{"compound": "KBa₅Ru₂H₁₂OF", "space_group": "#83", "method": "r2SCAN", "theoretical density [g/cm³]": 5.03, "decomposition energy (negative if stable) [meV per atom]": 47, "E_coh per atom [eV per atom]": 3.53}
{"compound": "Ti6Ru6AsP5", "space_group": "P-62m", "method": "r2SCAN", "formation enthalpy [eV per atom]": -1.04}
{"compound": "Li₁₆Al₄SiTe₁₂", "space_group": "#197", "method": "HSE06", "computed bandgap [eV]": 2.59}
{"compound": "LiSc₃Sb₄", "space_group": "#221", "method": "r2SCAN", "shear elastic modulus [GPa]": 18, "modulus of elasticity in tension [GPa]": 50}
{"compound": "Sb₄B₃N₃Te₃", "space_group": "#143", "method": "rev-vdW-DF2", "cell volume per atom [A^3/atom]": 23.1}
{"compound": "Si2O(BO3)2", "space_group": "C2", "method": "r2SCAN", "net spin moment [μB/atom]": 0.00}
{"compound": "TiO₂", "space_group": "#60", "method": "r²SCANh", "formation enthalpy [eV per atom]": -3.35, "experiment": "TiO2 (rutile, P42/mnm): formation enthalpy = -930 kJ/mol"}
{"compound": "MgHfH₄", "space_group": "#160", "method": "r2SCAN", "cell volume per atom [A^3/atom]": 8.6}
{"compound": "MgAs₂Br₂", "space_group": "#166", "method": "HSE06+D3", "computed Eg^dir [eV]": 1.94, "theoretical density [g/cm³]": 4.47, "decomposition energy (negative if stable) [meV per atom]": 61}
{"compound": "Fe₇Ge₃S₁₃", "space_group": "#9", "method": "HSE06", "computed bandgap [eV]": 2.22}
{"compound": "Nb19Ge5", "space_group": "Pmmm", "method": "r2SCAN", "bulk modulus K [GPa]": 180}
{"compound": "Mn₂FeB₄", "space_group": "#71", "method": "r2SCAN", "theoretical density [g/cm³]": 6.06, "decomposition energy (negative if stable) [meV per atom]": 89, "E_coh per atom [eV per atom]": 5.40, "density of states at the Fermi level [per eV per atom]": 0.34}